Computed values

cubic LiScAuIn (space group F-43m) was studied in TASK, where its theoretical band gap equals 0.47 eV.
Within optB88-vdW, monoclinic Ba2Pd2TeSe (space group C2/m) is found to have a theoretical band gap of 0.00 eV.
Within r2SCANh, orthorhombic InGa3As4 (space group Pmm2) is found to have a theoretical band gap of 1.10 eV. Measurements on In0.25Ga0.75As (alloy, F-43m) find a band gap of 1.18 eV (film, strained on GaAs, optical measurement).
Within HSE06, orthorhombic CsCuCdTe2 (space group Cmme) is found to have a theoretical band gap of 2.74 eV.